Computed values

Crystal; Symmetry; Functional; Result
In3PAs2; Imm2; BLYP; volume 30.3 Å³ per atom
SnMgCaO₄; I4mm, #107; DFT-PBEsol; "mass density 4.485 g cm⁻³; mean nearest-neighbour distance 1.990 Å; a-axis lattice constant 3.998 Å; c-axis lattice parameter 11.45 Å; mean distance between the tin site and the 6 closest atoms 2.005 Å"
ordered Zr₀.₅Hf₀.₅O₂; C2, #5; DFT-PBEsol; conduction-band effective mass 0.69 m_e
Y2ScAlO6; P-6m2; DFT-PBEsol; "a-axis lattice constant 3.510 Å; c-axis lattice parameter 11.73 Å; mass density 4.586 g cm⁻³; mean nearest-neighbour distance 2.009 Å; d_min(Y–first shell) 2.255 Å; maximum distance from Y to its first-shell neighbors 2.271 Å"